DFT results

compound & case & functional & remark & initial-state ΔBE(O 1s) vs. the O mean in the defect-free film [eV] & initial-state O 1s core-level binding energy shift relative to the same atom in the defect-free structure [eV] \\
\hline
InGaZnO$_{4}$ in the amorphous state & O atom (bonded to 2 In, 1 Ga and 1 Zn; 3.53 Å from the defect) at an O vacancy (charge 0; the missing O was bonded to 1 In and 3 Ga; nearest metals Ga at 1.8 Å, Ga at 2.3 Å, Ga at 2.3 Å, In at 2.4 Å and Ga at 3.6 Å) & DFT (r2SCAN) & not checked against measurements; a learned potential made the glass; it may ionize in a larger cell; with the core hole its sign may differ & -0.30 & 0.03 \\